DFT results

We ran r2SCAN meta-GGA on a Zn atom (bonded to 4 O at 1.93 to 2.05 Å) in amorphous Ga-Zn oxide (Ga:Zn = 1:2) (defect-free, quenched sample 1) (remark: such values missed their lab check; a learned potential made the glass) and found that its nuclear quadrupole coupling constant C_Q of ⁶⁷Zn is 20.6 MHz and its EFG asymmetry parameter η is 0.46.
We ran HSE06 on r2SCAN geometries on a Ga atom (bonded to 5 O; 3.31 Å from the defect) at an O vacancy holding one H (charge +1; as H on metal; the missing O was bonded to 1 In, 1 Ga and 2 Zn; nearest metals Zn at 1.8 Å, In at 2.2 Å, Zn at 2.3 Å, Zn at 3.0 Å and Ga at 3.1 Å) in amorphous InGaZnO4 (cooled at 3 K/ps) (remark: such values missed their lab check; a learned potential made the glass) and found that its NQCC C_Q for Ga-71 is 7.9 MHz.
We ran CCSD(T)//ωB97X-D3(BJ) on the gas-phase dissociative electron attachment e⁻ + NbF2Cl2 → NbFCl2⁻ + F (remark: not checked against measurements) and found that its thermochemical onset at 0 K is 3.85 eV.
We ran r2SCAN+rVV10//rev-vdW-DF2 on cyclo-[C(C(CH2)(CH3))CHCHC(CH3)CHCH] on Ru(10-11) (remark: the same calculation in rev-vdW-DF2 missed its lab check on binding energies) and found that its Gibbs adsorption energy within the harmonic approximation at 200 °C and 10 Pa is -3.21 eV, its Gibbs adsorption energy within the harmonic approximation at 300 °C and 10 Pa is -2.88 eV and its Gibbs adsorption energy within the harmonic approximation at 400 °C and 10 Pa is -2.55 eV.